* TaFeSi (Ama2): DFT (r2SCAN) computed band gap 0.00 eV
* Fe₂Mg₂Se₅ (Pmmn): r²SCAN+rVV10 density 4.57 g/cm³, energy above competing phases 59 meV/atom, cohesive energy 3.80 eV/atom
* Fe3Ge (P63/mmc), (0001) surface: DFT (r2SCAN) surface energy 1.74 J/m²
* CK₃NaO₃SSe (P1): hybrid DFT (HSE06) computed least direct gap 2.89 eV, computed band gap with spin-orbit coupling 2.83 eV
* O₄Sr₂ (Cmcm): DFT (r2SCAN) density 4.13 g/cm³, energy above competing phases 227 meV/atom, cohesive energy 4.36 eV/atom; vs expt.: O4Sr2 (tetragonal, I4/mmm): density = 4.78 g/cm³ (298 K)
* Ag2RuCO2F6 (P-1): r²SCANh formation energy -1.61 eV per atom
* AlIrO3 (R3c): DFT (r2SCAN) formation energy -1.87 eV per atom
* GdAlO2 (P4/mmm): DFT (r2SCAN) formation energy -2.95 eV per atom
* Ag2ScRuO5 (P1): DFT (r2SCAN) formation energy -1.54 eV per atom
* Li2GeIrO6 (Pnn2): DFT (r2SCAN) energy above competing phases 49 meV/atom
* Fe₂O₉P₂ (C2/c): r²SCAN+U formation energy -1.90 eV per atom
* AgPt₂S₃ (P4₂/mmc): DFT (r2SCAN) volume 19.9 Å³ per atom